Computed values

compound  space group  system  measured  functional  remark  ω<sub>max</sub>(Γ) [1/cm]
Al<sub>2</sub>Cu<sub>2</sub>NiPt  P4mm  -  -  hybrid DFT (HSE06)  without LO-TO splitting  318
HgLi<sub>2</sub>S<sub>2</sub>  I4/mmm  -  -  BEEF-vdW  without LO-TO splitting  345
PPt<sub>4</sub>Si  R-3m  -  -  hybrid DFT (HSE06)  without LO-TO splitting  348
Hf<sub>2</sub>La<sub>2</sub>O<sub>7</sub>  C2/m  -  Hf2La2O7 (pyrochlore, Fd-3m): highest zone-centre phonon 755 cm⁻¹ (powder, highest Raman-active mode, F2g, Raman spectroscopy)  DFT (r2SCAN)  without LO-TO splitting  798
Cd<sub>3</sub>HgTe<sub>6</sub>Zn<sub>2</sub>  P3m1  -  -  DFT (r2SCAN)  without LO-TO splitting  187
NbSiTi  I4/mmm  -  -  DFT (PBEsol)  without LO-TO splitting  401
AlNi<sub>6</sub>Zr  P4/mmm  (110)-plane biaxial strain: -3%  -  DFT (r2SCAN)  without LO-TO splitting  365
Ge<sub>2</sub>Ru<sub>3</sub>Ta  P4/mmm  +1.6% strain applied along the [001] axis  -  HSEsol  without LO-TO splitting  261
CaAl2Si2-type As<sub>2</sub>BaCd<sub>2</sub>  P-3m1  at a pressure of 1 GPa  -  DFT (r2SCAN)  without LO-TO splitting  167
NaCl2  I4/mmm  -  -  DFT (PBEsol)  without LO-TO splitting  438
Ca<sub>2</sub>Mg<sub>3</sub>Pd<sub>2</sub>  C2/m  (001)-plane biaxial strain: +2%  -  DFT (r2SCAN)  without LO-TO splitting  279
TiTaWMo  Pmmm  -  -  hybrid DFT (HSE06)  without LO-TO splitting  269